First-principles data

transition-state theory on rev-vdW-DF2//r2SCAN+rVV10 run on clean (110) surface of molybdenum, reaction [C6H5N]H* + ZnEt2 → [C6H5N]ZnEt* + C2H6 (ZnEt2 = diethylzinc) at a full inhibitor layer of aniline (bound by aniline → C6H6N* + ½ H2; 2.6 per nm²), 1.54 nm² cell, gas at 10 Pa (remark: not checked against measurements; with estimated vibrations) finished: base-10 logarithm of the reactive sticking coefficient, 250 °C = -12.9